With r²SCAN+rVV10, we obtain for the band of the bend of OH bonded to Si (the highest in wavenumber of 3 such; one mode per cell) at the reacting site before the step O-H* + SiMe3(NEt2) → O-SiMe2(NEt2)* + CH4 on amorphous SiO₂ surface carrying 4.1 × 10¹⁴ OH/cm² (A_cell = 1.5 nm²) (remark: such values missed their lab check in r2SCAN+rVV10; one small patch, and a learned potential made the glass) a harmonic vibrational frequency of 1142 cm-1 and a harmonic frequency with H replaced by D of 856 cm-1.
With r²SCAN+rVV10, we obtain for the band of the C-C stretch of CH3 bonded to C (mixed with the rock of CH3 bonded to C; the 2nd highest in wavenumber of 4 such; one mode per cell) at the reacting site before the step O-SiH2(NHtBu)* + H2O → O-SiH2(OH)* + tBuNH2 (earlier: SiH2(NHtBu)2 binds at O-H and loses NHtBu as tBuNH2) on amorphous InGaZnO₄ surface carrying 6.9 × 10¹⁴ OH/cm² (A_cell = 1.2 nm²) (remark: such values missed their lab check in r2SCAN+rVV10; one small patch, and a learned potential made the glass) a harmonic vibrational frequency of 919 cm-1 and a harmonic frequency with H replaced by D of 747 cm-1.
Calculations on the band of the bend of OH bonded to three La (the highest in wavenumber of 4 such; one mode per cell) at the reacting site before the step O-H* + O-HfCl3* → (O)2HfCl2* + HCl (earlier: HfCl4 binds at O-H and loses Cl as HCl) on (0001)-oriented hexagonal La₂O₃ with a hydroxylated surface (OH coverage: 10.0 nm⁻²) (A_cell = 1.2 nm²) with r²SCAN+rVV10 (remark: such values missed their lab check in r2SCAN+rVV10; one of several forms of this termination) yield a harmonic vibrational frequency of 686 cm-1 and a harmonic frequency with H replaced by D of 510 cm-1.
With r²SCAN+rVV10, we obtain for the band of the antisymmetric deformation of CH3 bonded to N (the lower in wavenumber of 2 such; 2 modes per cell) at the reacting site before the step NMe2* → MeN=CH2* + H* (earlier: NMe2 is adsorbed alone) on clean (110) surface of molybdenum (A_cell = 1.1 nm²) (remark: such values missed their lab check in r2SCAN+rVV10) an ω_harm (intensity-weighted mean) of 1382 cm-1 and a harmonic frequency with H replaced by D of 990 cm-1.
With r²SCAN+rVV10, we obtain for the band of the bend of OH bonded to two Zr (mixed with the rock of CH3 bonded to Si; the lower in wavenumber of 2 such; 3 modes per cell) at the reacting site after the step O-H* + SiMe3(NMe2) → O-SiMe3* + HNMe2 on hydroxyl-covered monoclinic ZrO₂(001) with 7.5 bridged OH groups per nm² (A_cell = 1.1 nm²) (remark: such values missed their lab check in r2SCAN+rVV10; the product may have lower forms; less sure, as it couples to atoms that were held) an ω_harm (intensity-weighted mean) of 634 cm-1 and a harmonic frequency with H replaced by D of 502 cm-1.
With PBEsol at r²SCAN's lattice, we obtain for S incorporated on the C sublattice complexed with a Si antisite on the C site (S_{C}–Si_{C}) in 4H-CSi (4H polytype, charge 0, C1 symmetry, local vibrational mode: the highest of 3, in a phonon gap) (remark: its lab check passed, but had no case like this) a harmonic frequency of 666 cm-1.
Calculations on Al incorporated on the Zn sublattice complexed with Na incorporated on the Zn sublattice (Al_{Zn}–Na_{Zn}) in zinc-blende SZn (F4̄3m, no. 216) (charge 0, Cs symmetry, local vibrational mode: the highest of 5 found about its light atoms, mainly a stretch of S-Al) with RPBE at r²SCAN's lattice (remark: the defect has a further local mode, which wasn't calculated) yield a harmonic vibrational frequency (64-site supercell, single k-point) of 471 cm-1.
With r²SCAN+rVV10, we obtain for the band of the rock of CH3 bonded to Ru and Si (the 2nd highest in wavenumber of 3 such; one mode per cell) at the reacting site before the step SiMe3* → SiMe2* + Me* (earlier: SiMe3(NMe2) dissociates at its bond to NMe2) on bare Ru(0001) (1.0 nm² cell) (remark: such values missed their lab check in r2SCAN+rVV10) a harmonic vibrational frequency of 769 cm-1.
Calculations on N incorporated on the O sublattice complexed with S incorporated on the O sublattice (N_{O}–S_{O}) in monoclinic HfO₂ (P2₁/c, no. 14) (charge +1, at a 3-fold site of O, C1 symmetry, local vibrational mode: the only one) with PBEsol at r²SCAN's lattice (remark: its lab check passed, but had no case like this; may lie within the host's longitudinal optical band) yield a harmonic frequency of 834 cm-1.
With PBEsol at r²SCAN's lattice, we obtain for Al incorporated on the Y sublattice complexed with Hf incorporated on the Y sublattice (Al_{Y}–Hf_{Y}) in cubic O₃Y₂ (charge 0, C1 symmetry, local vibrational mode: the highest of 2 found about its light atoms, mainly a stretch of O-Al) (remark: its lab check passed, but had no case like this) a harmonic frequency of 656 cm-1.
Calculations on the band of the scissor of NH2 bonded to Si (4 modes per cell) at the reacting site before the step N-H* + SiMe3(NMe2) → N-SiMe3* + HNMe2 on amorphous Si₃N₄ surface carrying 4.3 × 10¹⁴ NH₂/cm² and 4.3 × 10¹⁴ NH/cm² (A_cell = 1.2 nm²) with r²SCAN+rVV10 (remark: such values missed their lab check in r2SCAN+rVV10; one small patch, and a learned potential made the glass) yield an ω_harm (intensity-weighted mean) of 1551 cm-1 and a harmonic frequency with H replaced by D of 1162 cm-1.
Calculations on the band of the C-H stretch of CH2 bonded to C and N (the higher in wavenumber of 2 such; one mode per cell) at the reacting site after the step Hf(NEtMe)4 → Hf(NEtMe)3* + NEtMe* on bare Ge(100), with buckled dimers (p(2×2)) (1.3 nm² cell) with DFT (PBEsol) (remark: another conformer than in r2SCAN+rVV10; the product may have lower forms) yield a harmonic vibrational frequency of 2931 cm-1.